DFT results

[r²SCAN+rVV10] interstitial oxygen close to the interface of a-Al2O3 on 1L MoS2, 0.2 Å into the monolayer MoS2 from interface 1, bonded to 1 S at charge 0, bonded to 1 Al + 1 S at charge -2 (remark: one site in one model; shallow levels aren't counted; includes a wider rearrangement of the stack): stable charge state across the band gap of monolayer MoS2 = 0.00 e